Simulation summary

scandium lead zirconium oxide (Sc₂PbZrO₆) in Pmn2₁, fluorine atom occupying an oxygen lattice site (site 1 of 4), 1 out of 24 by SevenNet-0 (machine-learned potential) -> substitutional energy -0.04 eV
Sr2ZnO3 in Immm, N substituting for O (next to 1 Zn), 1 in 15 by DFT (r2SCAN) -> substitutional energy 5.03 eV
A15 AuV₃, zinc atom occupying a gold lattice site, 1 out of 8 by DFT (r2SCAN) -> substitutional energy -0.05 eV
GeMgO₆Sn₂ in R3, bismuth atom occupying a tin lattice site (site 1 of 2), 1 out of 8 by DFT (r2SCAN) -> substitutional energy 1.42 eV
intermetallic Nb₂Zn₃Ga in R3̄m, zirconium atom occupying a niobium lattice site, 1 out of 8 by hybrid DFT (HSE06) -> substitutional energy -0.26 eV
intermetallic Zr₂Ni₂Au in P4/mbm, titanium atom occupying a zirconium lattice site, 1 out of 12 by rMS-RPBEl (remark: doubtful: it includes the strain energy of another functional's geometry) -> substitutional energy 0.39 eV
ordered MgZr₀.₅Ti₀.₅O₃ in P4mm, tantalum atom occupying a titanium lattice site, 1 out of 4 by hybrid DFT (HSE06) (remark: doubtful: it includes the strain energy of another functional's geometry) -> substitutional energy 2.04 eV
B11 AgTi, copper atom occupying a silver lattice site, 1 out of 16 by DFT (LDA) (remark: doubtful: it includes the strain energy of another functional's geometry) -> substitutional energy 0.21 eV
chromium gold selenide (CrAuSe₄) in P2/m, molybdenum atom occupying a chromium lattice site, 1 out of 4 by WC (remark: doubtful: it includes the strain energy of another functional's geometry) -> substitutional energy 0.99 eV
rhombohedral perovskite GaLaO₃, antimony atom occupying a gallium lattice site, 1 out of 6 by PET-OMat-S (machine-learned potential) -> substitutional energy 3.18 eV
pyrite-type MgO₂, phosphorus atom occupying a magnesium lattice site, 1 out of 8 by GAM -> substitutional energy 4.30 eV
O₄PdS in C2/c, phosphorus atom occupying an oxygen lattice site (site 2 of 2), 1 out of 32 by MACE-MPA-0 (machine-learned potential) -> substitutional energy 3.16 eV
AlB₂P₃ in P6₃mc, silicon atom occupying a boron lattice site (site 2 of 2), 1 out of 16 by DFT (PBEsol) -> substitutional energy 1.04 eV
N₂SeZr₂ in P6₃/mmc, phosphorus atom occupying a nitrogen lattice site, 1 out of 16 by BLYP (remark: doubtful: it includes the strain energy of another functional's geometry) -> substitutional energy 3.81 eV
CrB-type BNi, aluminum atom occupying a nickel lattice site, 1 out of 12 by DFT (LDA) (remark: doubtful: it includes the strain energy of another functional's geometry) -> substitutional energy 1.47 eV
BaPd4B in Pnma, Ag substituting for Pd (11-fold site), 1 in 16 by DFT (r2SCAN) -> substitutional energy 0.62 eV
ordered ZnSe₀.₅Te₀.₅ in P3m1, chlorine atom occupying a tellurium lattice site (site 3 of 4), 1 out of 12 by DFT (r2SCAN) (remark: doubtful) -> substitutional energy 0.72 eV
ordered K₁.₅Na₀.₅ZnSn in Pm, strontium atom occupying a potassium lattice site (site 3 of 3), 1 out of 12 by hybrid DFT (HSE06) -> substitutional energy -0.30 eV
S₃SeTaW in P1, phosphorus atom occupying a selenium lattice site (next to 2 Ta and 1 W), 1 out of 4 by SOGGA (remark: doubtful: it includes the strain energy of another functional's geometry) -> substitutional energy 1.59 eV
intermetallic Pd₃Ni₃In₁₄ in R3m, cobalt atom occupying a nickel lattice site, 1 out of 6 by r²SCAN+rVV10 -> substitutional energy 0.82 eV
PbCd3Se3Te in Pmm2, Sb substituting for Te, 1 in 4 by DFT (PBEsol) -> substitutional energy 1.55 eV
GaAl3N4 in Cc, O substituting for N (site 4 of 4), 1 in 16 by MS-PBEl (remark: doubtful: it includes the strain energy of another functional's geometry) -> substitutional energy -0.55 eV
Cu₂GeHgSe₂Te₂ in C2, arsenic atom occupying a tellurium lattice site, 1 out of 8 by DFT (PBEsol) -> substitutional energy 0.43 eV
La2VIr4Si3 in P-4m2, Ga substituting for Si (5-fold site), 1 in 9 by PET-OMat-S (machine-learned potential) -> substitutional energy 0.89 eV
tetragonal O₃PbTi, tin atom occupying a lead lattice site, 1 out of 8 by DFT (r2SCAN) -> substitutional energy 0.35 eV
Sb₂SnTe₄ in R3̄m, hafnium atom occupying an antimony lattice site, 1 out of 8 by r²SCAN+rVV10 -> substitutional energy -1.48 eV
rutile O₂Sn in P4₂/mnm, nickel atom occupying a tin lattice site, 1 out of 8 by DFT (PBEsol) -> substitutional energy 4.45 eV
ordered Ga₀.₇₅Al₀.₂₅P₀.₅Sb₀.₅ in Cmm2, boron atom occupying a gallium lattice site (site 2 of 2), 1 out of 12 by r²SCAN+rVV10 -> substitutional energy 1.52 eV
intermetallic Fe₃CoAl₄ in P4/mmm, indium atom occupying an aluminum lattice site (next to 4 Co and 4 Fe), 1 out of 16 by BEEF-vdW (remark: doubtful: it includes the strain energy of another functional's geometry) -> substitutional energy 2.16 eV
intermetallic Pd₁₂Zn₃Bi in P4/mmm, magnesium atom occupying a zinc lattice site (site 2 of 2), 1 out of 6 by AM05 (remark: doubtful: it includes the strain energy of another functional's geometry) -> substitutional energy -0.57 eV
intermetallic MgIn₉Ga₂ in P4/mmm, thallium atom occupying a gallium lattice site, 1 out of 4 by DFT (LDA) (remark: doubtful: it includes the strain energy of another functional's geometry) -> substitutional energy -0.03 eV
BiInMn2O6 in R3, Sn substituting for Bi, 1 in 4 by r²SCAN-L (remark: doubtful: it includes the strain energy of another functional's geometry) -> substitutional energy -0.20 eV